Computed values

gas-phase dissociation AlMe3(CO)⁺ → AlMe2(CO)⁺ + CH3; ωB97M-V//ωB97X-D3(BJ) (remark: not checked against measurements); energy change on dissociation at 0 K: 0.65 eV
the gas-phase dissociation ZnMe(NiPr2)⁺ → Zn(NiPr2)⁺ + CH3; ωB97M-V//ωB97X-D3(BJ) (remark: not checked against measurements; a ground state's spin is unsure); energy change on dissociation at 0 K: 3.23 eV
the gas-phase dissociation IrOF⁺ → IrO + F⁺; ωB97M-V//ωB97X-D3(BJ) (remark: not checked against measurements; a ground state's spin is unsure); energy change on dissociation at 0 K: 11.99 eV
SiClBrI2⁻(g) → SiClI2⁻(g) + Br(g); ωB97M-V//ωB97X-D3(BJ) (remark: not checked against measurements); energy change on dissociation at 0 K: 1.99 eV
the gas-phase dissociation FCN⁺ → CF + N⁺, parent molecule: cyanogen fluoride; ωB97M-V//ωB97X-D3(BJ) (remark: not checked against measurements); energy change on dissociation at 0 K: 8.70 eV
loss of F⁺ from gas-phase PtOF2⁺ leaving neutral PtOF; ωB97M-V//ωB97X-D3(BJ) (remark: not checked against measurements; a ground state's spin is unsure); energy change on dissociation at 0 K: 8.95 eV
reaction MnCl⁻(g) → Mn(g) + Cl⁻(g); ωB97M-V//ωB97X-D3(BJ) (remark: not checked against measurements); energy change on dissociation at 0 K: 1.29 eV
YCl3(NH3)⁻(g) → YCl2(NH3)⁻(g) + Cl(g); ωB97M-V//ωB97X-D3(BJ) (remark: not checked against measurements); energy change on dissociation at 0 K: 5.31 eV